crystal & case & theory & remark & result \\
\hline
single H atom on pristine freestanding graphene & - & r2SCAN+rVV10 & the atom probably desorbs more easily than it passes & zero-point correction to the barrier to pass through the sheet from where it lands -0.12 eV \\
single O atom on a freestanding h-BN monolayer with one N vacancy & the relaxed defect's two sides differ, and one is called the upper & r2SCAN+rVV10 & only between two bound sites, not for getting free; leaving the opening costs more & zero-point correction to the barrier to pass through the sheet from where it lands (from above) -0.02 eV \\